formula & case & functional & remark & result \\
\hline
amorphous In-Zn oxide (In:Zn = 2:1) & In atom (bonded to 6 O at 2.10 to 2.30 Å), defect-free, quenched sample 2 & HSE06 on r2SCAN geometries & such values missed their lab check, which had only other elements; a learned potential made the glass & C_Q(¹¹⁵In) -180 MHz \\
amorphous In-Ga-Zn oxide (In:Ga:Zn = 3:1:1) & In atom (bonded to 4 O; to 5 O without the defect; 2.62 Å from the defect) at an O vacancy holding two H (charge +2; as one H on metal and a hydroxyl; the missing O was bonded to 3 In and 1 Ga; nearest metals Ga at 1.7 Å, In at 2.3 Å, In at 2.6 Å, In at 2.9 Å and In at 3.3 Å) & r²SCAN & such values missed their lab check, which had only other elements; a learned potential made the glass & C_Q(¹¹⁵In) 235 MHz; electric field gradient asymmetry parameter 0.62 \\
amorphous In-Ga-Zn oxide (In:Ga:Zn = 4:1:1) & In atom (with a share of the trapped electrons; neighbours O at 2.08, 2.10 and 2.15 Å; nearest metal In at 2.86 Å; 1.48 Å from the defect) at an O vacancy (charge 0; the missing O was bonded to 3 In; nearest metals In at 1.5 Å, In at 1.9 Å, In at 2.9 Å, In at 3.5 Å and In at 3.7 Å) & HSE06 on r2SCAN geometries & such values missed their lab check, which had only other elements; a learned potential made the glass; the structure isn't a minimum in HSE06 & C_Q(¹¹⁵In) 167 MHz; electric field gradient asymmetry parameter 0.34 \\
a-InGaZnO$_{4}$ (cooling rate 270 K/ps) & In atom (bonded to 6 O at 2.13 to 2.33 Å), no defects, quench #7 & r²SCAN & such values missed their lab check, which had only other elements; a learned potential made the glass & C_Q(¹¹⁵In) -183 MHz; electric field gradient asymmetry parameter 0.53 \\
amorphous InZnO_x (In/Zn = 1/1) & In atom (bonded to 5 O and 1 H; to 5 O without the defect; 2.09 Å from the defect) at interstitial H (charge -1; as H on metal; nearest metals Zn at 1.6 Å, In at 2.1 Å, In at 2.3 Å, Zn at 2.6 Å and Zn at 3.1 Å) & LAK on r2SCAN geometries & such values missed their lab check, which had only other elements; a learned potential made the glass; usually not the lowest form at this charge; includes a lasting rearrangement of the glass & C_Q(¹¹⁵In) 246 MHz \\
amorphous InGaO_x (In/Ga = 1/1) & In atom (bonded to 5 O at 2.02 to 2.42 Å), no defects, quench #1 & HSE06 on r2SCAN geometries & such values missed their lab check, which had only other elements; a learned potential made the glass & C_Q(¹¹⁵In) 323 MHz \\
In$_{2}$O$_{3}$ in the amorphous phase & In atom (bonded to 6 O; to 5 O without the defect; 2.87 Å from the defect) at interstitial H (charge -1; as a hydroxyl; nearest metals In at 2.7 Å, In at 2.9 Å, In at 2.9 Å, In at 3.0 Å and In at 3.2 Å) & LAK on r2SCAN geometries & such values missed their lab check, which had only other elements; a learned potential made the glass; the structure isn't a minimum in HSE06; it may ionize in a larger cell; metals trap two of the electrons, and in HSE06 such forms are almost never as stable as charge +1; includes a lasting rearrangement of the glass; the sign means little, as η is near 1 & C_Q(¹¹⁵In) 109 MHz \\
amorphous In-Zn oxide (In:Zn = 1:3) & In atom (with a share of the trapped electrons; neighbours O at 2.12, 2.24, 2.31, 2.33 and 2.33 Å; nearest metal Zn at 2.84 Å; 2.01 Å from the defect) at an O vacancy (charge 0; the missing O was bonded to 3 In and 1 Zn; nearest metals In at 2.0 Å, In at 2.0 Å, In at 2.7 Å, Zn at 2.7 Å and Zn at 2.9 Å) & r²SCAN & such values missed their lab check, which had only other elements; a learned potential made the glass; it may ionize in a larger cell & C_Q(¹¹⁵In) -166 MHz; electric field gradient asymmetry parameter 0.55 \\
a-InGaZnO (In:Ga:Zn = 5:1:3) & In atom (bonded to 5 O at 2.05 to 2.20 Å), no defects, quench #3 & r2SCAN with semicore states & such values missed their lab check, which had only other elements; a learned potential made the glass & C_Q(¹¹⁵In) -130 MHz \\
a-InGaZnO (In:Ga:Zn = 1:3:6) & In atom (bonded to 5 O; 3.59 Å from the defect) at an O vacancy (charge +2; the missing O was bonded to 2 In, 1 Ga and 1 Zn; nearest metals In at 2.0 Å, Zn at 2.2 Å, Ga at 2.3 Å, In at 2.7 Å and Zn at 3.3 Å) & HSE06 on r2SCAN geometries & such values missed their lab check, which had only other elements; a learned potential made the glass; includes a lasting rearrangement of the glass & C_Q(¹¹⁵In) 293 MHz \\
amorphous InZnO_x (In/Zn = 1/5) & In atom (neighbours O at 2.12, 2.16, 2.19 and 2.32 Å; H at 1.82 Å; nearest metal Zn at 3.06 Å; 1.82 Å from the defect) at an O vacancy holding one H (charge +1; as H on metal; the missing O was bonded to 3 In; nearest metals In at 2.1 Å, In at 2.2 Å, In at 2.9 Å, In at 3.5 Å and Zn at 3.6 Å) & HSE06 on r2SCAN geometries & such values missed their lab check, which had only other elements; a learned potential made the glass & C_Q(¹¹⁵In) 301 MHz; electric field gradient asymmetry parameter 0.67 \\
amorphous InZnO_x (In/Zn = 5/1) & In atom (bonded to 6 O; 3.13 Å from the defect) at interstitial H (charge +1; as a hydroxyl; nearest metals In at 2.6 Å, In at 2.7 Å, In at 2.7 Å, In at 2.8 Å and In at 3.0 Å) & HSE06 on r2SCAN geometries & such values missed their lab check, which had only other elements; a learned potential made the glass & C_Q(¹¹⁵In) 359 MHz \\
a-InGaZnO (In:Ga:Zn = 4:2:3) & In atom (bonded to 5 O; to 6 O without the defect; 2.18 Å from the defect) at an O vacancy holding one H (charge -1; as H on metal; the missing O was bonded to 3 In and 1 Zn; nearest metals In at 1.9 Å, In at 2.2 Å, In at 2.2 Å, In at 2.4 Å and Zn at 2.9 Å) & HSE06 on r2SCAN geometries & such values missed their lab check, which had only other elements; a learned potential made the glass; it may ionize in a larger cell; metals trap two of the electrons, and in HSE06 such forms are almost never as stable as charge +1 & C_Q(¹¹⁵In) 204 MHz \\
a-InGaZnO (In:Ga:Zn = 10:1:1) & In atom (bonded to 5 O; 3.42 Å from the defect) at interstitial H (charge -1; as a hydroxyl; nearest metals Zn at 2.5 Å, In at 2.6 Å, In at 2.7 Å, In at 3.4 Å and In at 3.6 Å) & r²SCAN & such values missed their lab check, which had only other elements; a learned potential made the glass; it may ionize in a larger cell; metals trap two of the electrons, and in HSE06 such forms are almost never as stable as charge +1; includes a lasting rearrangement of the glass; the sign means little, as η is near 1 & C_Q(¹¹⁵In) 260 MHz; electric field gradient asymmetry parameter 0.96 \\
a-InGaZnO (In:Ga:Zn = 1:2:1) & In atom (bonded to 5 O; to 6 O without the defect; 2.40 Å from the defect) at an O vacancy holding one H (charge -1; as H on metal; the missing O was bonded to 3 In and 1 Ga; nearest metals Ga at 2.3 Å, In at 2.3 Å, In at 2.4 Å, In at 2.5 Å and Zn at 3.1 Å) & r²SCAN & such values missed their lab check, which had only other elements; a learned potential made the glass; it may ionize in a larger cell; metals trap two of the electrons, and in HSE06 such forms are almost never as stable as charge +1; includes a lasting rearrangement of the glass & C_Q(¹¹⁵In) 296 MHz; electric field gradient asymmetry parameter 0.43 \\
amorphous InGaO_x (In/Ga = 3/1) & In atom (with a share of the trapped electrons; neighbours O at 2.11, 2.13, 2.23, 2.31 and 2.38 Å; nearest metal Ga at 2.78 Å; 1.95 Å from the defect) at an O vacancy (charge 0; the missing O was bonded to 2 In and 1 Ga; nearest metals Ga at 1.6 Å, In at 2.0 Å, In at 2.6 Å, In at 2.9 Å and In at 3.7 Å) & LAK on r2SCAN geometries & such values missed their lab check, which had only other elements; a learned potential made the glass & C_Q(¹¹⁵In) 266 MHz; electric field gradient asymmetry parameter 0.48 \\
a-InGaZnO (In:Ga:Zn = 2:1:2) & In atom (bonded to 5 O; 3.25 Å from the defect) at interstitial H (charge -1; as a hydroxyl; nearest metals Zn at 2.3 Å, Zn at 2.4 Å, In at 2.5 Å, In at 2.7 Å and In at 3.3 Å) & HSE06 on r2SCAN geometries & such values missed their lab check, which had only other elements; a learned potential made the glass; metals trap two of the electrons, and in HSE06 such forms are almost never as stable as charge +1; includes a lasting rearrangement of the glass & C_Q(¹¹⁵In) -188 MHz \\
a-InGaZnO (In:Ga:Zn = 1:1:4) & In atom (bonded to 5 O; 2.64 Å from the defect) at interstitial H (charge -1; as a hydroxyl; nearest metals Ga at 2.5 Å, Zn at 2.6 Å, Zn at 2.6 Å, In at 2.6 Å and Zn at 2.7 Å) & LAK on r2SCAN geometries & such values missed their lab check, which had only other elements; a learned potential made the glass; it may ionize in a larger cell; metals trap two of the electrons, and in HSE06 such forms are almost never as stable as charge +1 & C_Q(¹¹⁵In) 172 MHz \\
amorphous In-Ga oxide (In:Ga = 1:5) & In atom (bonded to 6 O; 3.45 Å from the defect) at interstitial H (charge -1; as H on metal; nearest metals Ga at 1.5 Å, Ga at 2.8 Å, Ga at 3.1 Å, Ga at 3.3 Å and In at 3.4 Å) & LAK on r2SCAN geometries & such values missed their lab check, which had only other elements; a learned potential made the glass; usually not the lowest form at this charge & C_Q(¹¹⁵In) -214 MHz \\
a-InGaZnO (In:Ga:Zn = 3:1:2) & In atom (bonded to 4 O at 2.03 to 2.07 Å), no defects, quench #3 & r²SCAN & such values missed their lab check, which had only other elements; a learned potential made the glass & C_Q(¹¹⁵In) -126 MHz; electric field gradient asymmetry parameter 0.35 \\
amorphous In-Ga-Zn oxide (In:Ga:Zn = 2:1:3) & In atom (bonded to 5 O; 2.65 Å from the defect) at interstitial H (charge +1; as a hydroxyl; nearest metals Zn at 2.5 Å, In at 2.7 Å, In at 2.7 Å, In at 2.7 Å and Zn at 2.9 Å) & HSE06 on r2SCAN geometries & such values missed their lab check, which had only other elements; a learned potential made the glass; includes a lasting rearrangement of the glass & C_Q(¹¹⁵In) 144 MHz \\
a-InGaZnO (In:Ga:Zn = 2:1:1) & In atom (bonded to 5 O; 2.96 Å from the defect) at interstitial H (charge -1; as H on metal; nearest metals Zn at 1.6 Å, Ga at 1.8 Å, In at 3.0 Å, In at 3.2 Å and Zn at 3.3 Å) & r²SCAN & such values missed their lab check, which had only other elements; a learned potential made the glass; usually not the lowest form at this charge & C_Q(¹¹⁵In) 267 MHz; electric field gradient asymmetry parameter 0.49 \\
amorphous InGaO_x (In/Ga = 1/2) & In atom (bonded to 6 O at 2.13 to 2.28 Å), no defects, quench #1 & HSE06 on r2SCAN geometries & such values missed their lab check, which had only other elements; a learned potential made the glass & C_Q(¹¹⁵In) 104 MHz \\
a-InGaZnO (In:Ga:Zn = 2:3:1) & In atom (with a share of the trapped electrons; neighbours O at 2.14, 2.18, 2.26 and 2.56 Å; nearest metal Ga at 2.63 Å; 1.39 Å from the defect) at an O vacancy (charge 0; the missing O was bonded to 1 In and 2 Ga; nearest metals In at 1.4 Å, Ga at 2.0 Å, Ga at 2.5 Å, Zn at 3.5 Å and Ga at 3.5 Å) & LAK on r2SCAN geometries & such values missed their lab check, which had only other elements; a learned potential made the glass & C_Q(¹¹⁵In) 340 MHz; electric field gradient asymmetry parameter 0.68 \\
a-InGaZnO (In:Ga:Zn = 1:1:2) & In atom (bonded to 6 O; 2.98 Å from the defect) at an O vacancy holding two H (charge +2; as one H on metal and a hydroxyl; the missing O was bonded to 1 In and 3 Zn; nearest metals Zn at 2.0 Å, Zn at 2.0 Å, In at 2.1 Å, Zn at 2.4 Å and Zn at 3.6 Å) & LAK on r2SCAN geometries & such values missed their lab check, which had only other elements; a learned potential made the glass; the sign means little, as η is near 1 & C_Q(¹¹⁵In) -162 MHz \\